Computed values

## YIn4As5 (yttrium indium arsenide) in I-4m2, no. 119
PET-OMat-S (machine-learned potential) results
G_H: 12.27 GPa
VRH-averaged elastic modulus E: 33.93 GPa
C11: 80.64 GPa
C12: 23.04 GPa
C13: 38.71 GPa
C33: 69.68 GPa